Calculated properties

Formula & Case & Method & Remark & Result \\
\hline
InGaZnO4 in the R3m structure with 11.1% Te occupancy of the Ga positions (dopant density 1.4×10²¹ cm⁻³) & crystal with Ga and Zn in separate layers, periodic array of neutral dopants, at the undoped r2SCAN lattice, site symmetry m, no spin-orbit coupling & TASK on r2SCAN geometries & not checked against measurements; another form is close in energy, and other methods may prefer it & calculated band center of the lowest spin-majority impurity band in the band gap, measured from the valence band maximum 0.24 eV; calculated minimum energy of the lowest spin-majority impurity band in the band gap, measured from the valence band maximum 0.04 eV; calculated lowest spin-majority gap impurity band, upper edge above the VBM 0.30 eV; electron filling of the lowest-lying majority-spin impurity band within the bandgap 100 %; Te weight of the lowest majority-spin impurity band in the band gap 20 %; share on Te's neighbours of the lowest majority-spin impurity band in the gap 53 % \\
ZnO (space group P6_3mc) doped with 5.9×10²⁰ cm⁻³ of Mn replacing 1.39% of the Zn atoms & periodic array of neutral dopants, at the undoped r2SCAN lattice, no spin-orbit coupling & LAK on r2SCAN geometries & not checked against measurements & calculated band center of the lowest spin-majority impurity band in the band gap, measured from the valence band maximum 0.08 eV; calculated minimum energy of the lowest spin-majority impurity band in the band gap, measured from the valence band maximum 0.07 eV; calculated lowest spin-majority gap impurity band, upper edge above the VBM 0.090 eV; electron filling of the lowest-lying majority-spin impurity band within the bandgap 100 %; Mn weight of the lowest majority-spin impurity band in the band gap 64 %; share on Mn's neighbours of the lowest majority-spin impurity band in the gap 16 % \\
BAs (F-43m) with O on 1.56% of the As sites (5.7×10²⁰ cm⁻³) & periodic array of neutral dopants, at the undoped r2SCAN lattice, site symmetry mm2, no spin-orbit coupling & LAK on r2SCAN geometries & not checked against measurements; another form is close in energy, and other methods may prefer it & calculated band center of the lowest spin-majority impurity band in the band gap, measured from the valence band maximum 0.23 eV; calculated minimum energy of the lowest spin-majority impurity band in the band gap, measured from the valence band maximum 0.14 eV; calculated lowest spin-majority gap impurity band, upper edge above the VBM 0.33 eV; electron filling of the lowest-lying majority-spin impurity band within the bandgap 100 %; O weight of the lowest majority-spin impurity band in the band gap 6 %; share on O's neighbours of the lowest majority-spin impurity band in the gap 45 % \\
MgZnO2 (Pmc21) with W on 12.5% of the Zn sites (2.6×10²¹ cm⁻³) & ordered alloy, periodic array of neutral dopants, at the undoped r2SCAN lattice, site symmetry m, no spin-orbit coupling & r2SCAN meta-GGA & not checked against measurements; the host is distorted throughout the cell; another form is close in energy, and other methods may prefer it; the valence band edge is ill-defined & calculated band center of the lowest spin-majority impurity band in the band gap, measured from the valence band maximum 1.63 eV; calculated minimum energy of the lowest spin-majority impurity band in the band gap, measured from the valence band maximum 1.10 eV; calculated lowest spin-majority gap impurity band, upper edge above the VBM 1.82 eV; electron filling of the lowest-lying majority-spin impurity band within the bandgap 100 %; W weight of the lowest majority-spin impurity band in the band gap 5 %; share on W's neighbours of the lowest majority-spin impurity band in the gap 3 % \\
MgZnO2 (Pmc2₁) with 6.25% Mo substitution for Mg (1.3×10²¹ cm⁻³) & ordered alloy, periodic array of neutral dopants, at the undoped r2SCAN lattice, site symmetry 1, no spin-orbit coupling & TASK on r2SCAN geometries & not checked against measurements; another form is close in energy, and other methods may prefer it; its carriers are neither clearly free nor bound & calculated band center of the lowest spin-majority impurity band in the band gap, measured from the valence band maximum 2.49 eV; calculated minimum energy of the lowest spin-majority impurity band in the band gap, measured from the valence band maximum 2.48 eV; calculated lowest spin-majority gap impurity band, upper edge above the VBM 2.49 eV; electron filling of the lowest-lying majority-spin impurity band within the bandgap 100 %; Mo weight of the lowest majority-spin impurity band in the band gap 79 %; share on Mo's neighbours of the lowest majority-spin impurity band in the gap 15 % \\
Mn-doped 4H-SiC (P6₃mc, 3.0×10²¹ cm⁻³, 6.25% of Si sites substituted) & periodic array of neutral dopants, site beside 4 C (quasi-cubic), at the undoped r2SCAN lattice, site symmetry 3m, no spin-orbit coupling & r2SCAN meta-GGA & not checked against measurements; another form is close in energy, and other methods may prefer it & calculated band center of the lowest spin-majority impurity band in the band gap, measured from the valence band maximum 1.04 eV; calculated minimum energy of the lowest spin-majority impurity band in the band gap, measured from the valence band maximum 0.55 eV; calculated lowest spin-majority gap impurity band, upper edge above the VBM 1.58 eV; electron filling of the lowest-lying majority-spin impurity band within the bandgap 94 %; Mn weight of the lowest majority-spin impurity band in the band gap 58 %; share on Mn's neighbours of the lowest majority-spin impurity band in the gap 22 % \\
Zn-doped 4H-SiC (P6₃mc, 1.3×10²¹ cm⁻³, 2.78% of C sites substituted) & periodic array of neutral dopants, site beside 4 Si (hexagonal), at the undoped r2SCAN lattice, site symmetry 3m, no spin-orbit coupling & HSE06 on r2SCAN geometries & not checked against measurements; another form is close in energy, and other methods may prefer it & calculated band center of the lowest spin-majority impurity band in the band gap, measured from the valence band maximum 0.80 eV; calculated minimum energy of the lowest spin-majority impurity band in the band gap, measured from the valence band maximum 0.64 eV; calculated lowest spin-majority gap impurity band, upper edge above the VBM 1.18 eV; electron filling of the lowest-lying majority-spin impurity band within the bandgap 100 %; Zn weight of the lowest majority-spin impurity band in the band gap 29 %; share on Zn's neighbours of the lowest majority-spin impurity band in the gap 32 % \\
SiGe (F-43m) with Mn on 3.12% of the Si sites (7.3×10²⁰ cm⁻³) & ordered alloy, periodic array of neutral dopants, at the undoped r2SCAN lattice, no spin-orbit coupling & LAK on r2SCAN geometries & not checked against measurements; its carriers are neither clearly free nor bound; the valence band edge is ill-defined & calculated band center of the lowest spin-majority impurity band in the band gap, measured from the valence band maximum 0.07 eV; calculated minimum energy of the lowest spin-majority impurity band in the band gap, measured from the valence band maximum -0.14 eV; calculated lowest spin-majority gap impurity band, upper edge above the VBM 0.68 eV; electron filling of the lowest-lying majority-spin impurity band within the bandgap 91 %; Mn weight of the lowest majority-spin impurity band in the band gap 26 %; share on Mn's neighbours of the lowest majority-spin impurity band in the gap 33 % \\